[r²SCAN] NbTcAl [P4/nmm, #129]: ρ(300 K) for 8 nm × 8 nm wire from r2SCAN = 25.8 micro-ohm cm
[r²SCAN] Ta5W5Mo2 [P4/mmm, #123]: ρ(300 K) for 8 nm × 8 nm wire from r2SCAN = 14.0 micro-ohm cm
[r²SCAN] Ti3SiC2 [P63/mmc]: ρ(300 K) for 8 nm × 8 nm wire from r2SCAN = 32.6 micro-ohm cm
[r²SCAN] Ba3O2Cl [P-3m1, #164]: ρ(300 K) for 8 nm × 8 nm wire from r2SCAN = 68.0 micro-ohm cm
[r²SCAN] Sc8InS4 [I4/m, #87]: ρ(300 K) for 8 nm × 8 nm wire from r2SCAN = 45.2 micro-ohm cm
[r²SCAN] Hf4N3 [R-3m, #166]: ρ(300 K) for 8 nm × 8 nm wire from r2SCAN = 43.6 micro-ohm cm
[r²SCAN] Sc5SbSe4 [Immm, #71]: ρ(300 K) for 8 nm × 8 nm wire from r2SCAN = 62.6 micro-ohm cm
[r²SCAN] Tl6IO12 [R-3, #148]: ρ(300 K) for 8 nm × 8 nm wire from r2SCAN = 77.8 micro-ohm cm
[r²SCAN] Sc4TaN5 [C2/m, #12]: ρ(300 K) for 8 nm × 8 nm wire from r2SCAN = 34.6 micro-ohm cm
[r²SCAN] Tb2PdSb4 [P-4m2, #115]: ρ(300 K) for 8 nm × 8 nm wire from r2SCAN = 41.2 micro-ohm cm
[r²SCAN] V2Ru2Ge [I4/mmm, #139]: ρ(300 K) for 8 nm × 8 nm wire from r2SCAN = 37.9 micro-ohm cm
[r²SCAN] MgHf4N5 [C2/m, #12]: ρ(300 K) for 8 nm × 8 nm wire from r2SCAN = 28.3 micro-ohm cm
[r²SCAN] InHf4N3 [R3m, #160]: ρ(300 K) for 8 nm × 8 nm wire from r2SCAN = 65.7 micro-ohm cm
[r²SCAN] ScHf2N3 [C2/m, #12]: ρ(300 K) for 8 nm × 8 nm wire from r2SCAN = 27.3 micro-ohm cm
[r²SCAN] Ca3PtZn2 [Pnma, #62]: ρ(300 K) for 8 nm × 8 nm wire from r2SCAN = 41.5 micro-ohm cm
[r²SCAN] Y3PtAl3Ge2 [P-62m]: ρ(300 K) for 8 nm × 8 nm wire from r2SCAN = 91.4 micro-ohm cm
[r²SCAN] ordered Hf0.8Zr0.2N [I4/m, #87]: ρ(300 K) for 8 nm × 8 nm wire from r2SCAN = 21.9 micro-ohm cm
[r²SCAN] Sc5O6 [C2/m, #12]: ρ(300 K) for 8 nm × 8 nm wire from r2SCAN = 24.1 micro-ohm cm
[r²SCAN] Ta4Nb2C5 [C2/m, #12]: ρ(300 K) for 8 nm × 8 nm wire from r2SCAN = 45.3 micro-ohm cm
[r²SCAN] Ag3ZnIn [P21/m, #11]: ρ(300 K) for 8 nm × 8 nm wire from r2SCAN = 15.3 micro-ohm cm
[r²SCAN] Ag5InSn [P21/m, #11]: ρ(300 K) for 8 nm × 8 nm wire from r2SCAN = 19.6 micro-ohm cm
[r²SCAN] rock salt hafnium mononitride [Fm-3m, #225]: ρ(300 K) for 8 nm × 8 nm wire from r2SCAN = 21.9 micro-ohm cm
[r²SCAN] tetragonal molybdenum monoboride: ρ(300 K) for 8 nm × 8 nm wire from r2SCAN = 23.7 micro-ohm cm
[r²SCAN] Sr2Au6Ge3 [R-3c, #167]: ρ(300 K) for 8 nm × 8 nm wire from r2SCAN = 101.6 micro-ohm cm